DFT results

Formula	Symmetry	System	Functional	Remark	Result
the gas-phase protolysis SiH(CH3)3 + HCOOH → Si(CH3)3(OCHO) + H2	-	-	transition-state theory with Eckart tunneling on PW6B95-D3(BJ)//ωB97X-D3(BJ)	the same calculation in ωB97M-V missed its lab check on rates	log10(k∞/cm³ molecule⁻¹ s⁻¹) at 100 °C -30.4; log10(k∞/cm³ molecule⁻¹ s⁻¹) at 200 °C -27.1; log10(k∞/cm³ molecule⁻¹ s⁻¹) at 300 °C -24.8; log10(k∞/cm³ molecule⁻¹ s⁻¹) at 400 °C -23.2
β-Si3N4	P63/m	N on Si's site, net spin 1 μB at charge +2 and 0 μB at charge +1	DD-r2SCAN	a lower electronic state was found; one vibration describes it poorly; from an extrapolated curve; such barriers missed their lab check, and real ones can be far lower	Marcus barrier for hole capture in charge state +1 0.09 eV
amorphous indium-zinc oxide (5:1 In:Zn)	-	In atom (with a share of the trapped electrons; neighbours O at 2.08, 2.20, 2.21 and 2.28 Å; nearest metal Zn at 2.98 Å; 2.12 Å from the defect) at an O vacancy (charge 0; the missing O was bonded to 4 In; nearest metals In at 2.0 Å, In at 2.1 Å, In at 2.3 Å, In at 2.4 Å and In at 3.5 Å)	LAK ΔSCF on r2SCAN geometries	not checked against measurements; a learned potential made the glass; it may ionize in a larger cell	In 3d core-level shift (CLS) from the mean In binding energy in the pristine film -0.67 eV
gas-phase reaction HfCp2(OtBu)2 → HfCp2(OtBu) + OtBu	-	-	PBE0-D3(BJ)	not checked against measurements	DH_298 (bond dissociation enthalpy) 401.8 kJ/mol; entropy of reaction at 298 K and 1 bar 205 J/(mol K)
Cl at the Σ7 (0001) twist grain boundary in hcp Ru	-	1.33 nm² per solute atom	RPBE	the same calculation in r2SCAN missed its lab check	E_seg at the most favorable segregation site, relative to a substitutional site in bulk Ru (negative if bound) -1.17 eV
the reaction CH2* → CH* + H* on N-terminated ε-TaN(10-11)	-	-	harmonic transition-state theory on r2SCAN+rVV10//rev-vdW-DF2	the same calculation in rev-vdW-DF2 missed its lab check on barriers	log10(kf/s⁻¹) at 200 °C 9.6; log10(kf/s⁻¹) at 300 °C 10.2; log10(kf/s⁻¹) at 400 °C 10.6; log10 of the reverse rate coefficient in s⁻¹ per surface site at 300 °C, for unit coverages of the reacting species 2.7
amorphous In-Ga-Zn oxide (In:Ga:Zn = 5:1:6)	-	Zn atom (with a share of the trapped electrons; neighbours O at 2.00, 2.24 and 2.26 Å; H at 1.67 Å; nearest metal Zn at 2.46 Å; 1.67 Å from the defect) at an O vacancy holding one H (charge -1; as H on metal; the missing O was bonded to 1 In and 3 Zn; nearest metals Zn at 1.6 Å, Zn at 1.8 Å, In at 2.0 Å, Zn at 2.2 Å and Zn at 3.1 Å)	r2SCAN ΔSCF	not checked against measurements; a learned potential made the glass; it may ionize in a larger cell; metals trap two of the electrons, and in HSE06 such forms are almost never as stable as charge +1; without the cell's charged background, about 0.2 eV higher per unit of positive charge	Zn 2p core-level shift (CLS) from the mean Zn binding energy in the pristine film -0.33 eV
O vacancy with 2 added F atoms near the amorphous Al2O3/amorphous InGaZnO4 interface	-	at a depth of 1.5 Å in amorphous InGaZnO4 from interface 1	HISS	one site in one model; the carrier is trapped on other atoms nearby; not checked against measurements	EB (positive = exothermic binding) from 2 atomic F, same charge 0 on both sides of the reaction 10.13 eV; Eb relative to 2 free F atoms (positive if bound), EF at the CBM of a-InGaZnO4 10.13 eV